YSc2P3 [P-3m1] by DFT (r2SCAN) => average Bader volume of Y 14.6 Å^3, average Bader volume of Sc 10.7 Å^3, average Bader volume of P 28.3 Å^3
C12H16Br2N2Na2O7S2 [C2] by r²SCAN+rVV10 => average Bader volume of Br 33.2 Å^3